Simulation summary

compound & symmetry & system & method & remark & result & experiment \\
\hline
cristobalite-type GeO2 (1 0 0) surface & P41212 & t_film = 12.5 Å & HSE06 & - & ⟨d_NN⟩ 1.740 Å; geometric slab thickness excluding atomic radii 9.557 Å; minimum interatomic distance 1.717 Å & - \\
zincblende MgSe & - & - & r2SCAN50 & - & calculated widest gap in the density of states around E_F 6.368 eV; calculated highest occupied to lowest unoccupied eigenvalue gap 6.368 eV & band gap 4.0 eV (zincblende) \\
CoPt6Ni5 & P4/mmm & V_{Pt}^0 (next to 2 Co, 6 Ni and 4 Pt), 48-atom cell, μ_i = μ_i(pure element) & MACE-MPA-0 (machine-learned potential) & - & E_f 1.73 eV & - \\
MgCd2ZnO4 & Cmmm & - & MACE-MPA-0 (machine-learned potential) & doubtful: the cell and its end members may not have kept one structure & E_mix (ref. Cd3ZnO4 and Mg3ZnO4, both Cmmm) 82.61 meV/atom & - \\
RbCdGeAs2 & P-1 & - & PBEsol & - & calculated energy band gap 0.70 eV & - \\
TiPtAu & - & (001) slab, thickness: approx. 8 Å, indexing: ordered cell, substitution: Ag for outermost Au & BEEF-vdW & - & DOS near E_F (about ±0.2 eV) 0.934 states/eV per atom & - \\
YScAlN3 & P3m1 & - & r2SCAN & - & lattice parameter a 3.186 Å; cell parameter along the c axis 15.59 Å & - \\
FeC6Sn2N6 & P-3 & sheet, 1 layer & rVV10 & - & ionisation energy 5.26 eV & - \\
K2SnZrSe4 & P2/m & V_{Se}^0 (next to 3 K, 1 Sn and 2 Zr), supercell of 32 atoms & r2SCAN & doubtful: the moment doesn't fit the electron count, so bands are partly filled on this k-mesh & net spin magnetisation per cell 0.926 μB; largest atomic spin magnetic moment 0.180 μB & - \\
Al2B2PSb2As & Cm & - & PET-MAD-S 1.6 (machine-learned potential) & - & atomic volume 19.9 Å^3/atom & - \\
CaIrSn3 & I4mm & Sn_{i}^0, 25-atom cell, μ_i = μ_i(pure element) & r2SCAN+SOC & doubtful: it includes the strain energy of another functional's geometry & E_f 1.12 eV & - \\
RbInTe & P21/m & - & PBEsol & - & atomic volume 38.4 Å^3/atom & - \\